First-principles data

| Crystal | Symmetry | System | Functional | Remark | Result |
|---|---|---|---|---|---|
| LaPt5 | P6/mmm | (0001)-plane biaxial strain: +1.5% | PW91 | doubtful | DOS within ~0.2 eV of EF 0.641 states/eV per atom |
| Co2RhTa | P4/mmm | - | r2SCAN+rVV10 | - | DOS within ~0.2 eV of EF 0.631 states/eV per atom; average Fermi velocity 3.617 10⁵ m/s |
| BrCILa2N | - | freestanding sheet | r2SCAN+D3(BJ) | - | DOS within ~0.2 eV of EF 0.222 states/eV per atom |
| Hf2NiSi4Zr | Pm | - | r2SCAN+rVV10 | - | DOS within ~0.2 eV of EF 0.479 states/eV per atom |
| B5CMg3 | Amm2 | under biaxial strain of +2.4% in the (010) plane, other dimensions fixed | DFT-PBE | - | DOS within ~0.2 eV of EF 0.161 states/eV per atom; elastic strain energy 12.24 meV/atom; average in-plane stress (tensile positive) 8.852 GPa |
| Au2PbP2 | Cmcm | - | DFT-r2SCAN | - | DOS within ~0.2 eV of EF 0.328 states/eV per atom |
| Al4PBi2Sb | P3m1 | - | DFT-PBEsol | - | DOS within ~0.2 eV of EF 0.052 states/eV per atom |
| HfN4V3 | Cmmm | - | DFT-PBEsol | - | DOS within ~0.2 eV of EF 0.674 states/eV per atom; spin polarization P close to the Fermi level 19.99 %; maximum atom-resolved spin moment 0.483 μB |